Computed values

Sr$_2$Bi$_2$O$_7$ (space group Imma) by r2SCAN → rms atomic displacement of strontium per Cartesian direction at 298 K 0.098 angstrom, rms atomic displacement of bismuth per Cartesian direction at 298 K 0.060 angstrom, rms atomic displacement of oxygen per Cartesian direction at 298 K 0.096 angstrom
Rb$_2$CoSe$_2$ (space group Ibam), for T = 300 K by r2SCAN+rVV10 → 50% thermal conductivity accumulation frequency at 100 nm grain size 36 cm^-1, 90% thermal conductivity accumulation frequency at 100 nm grain size 86 cm^-1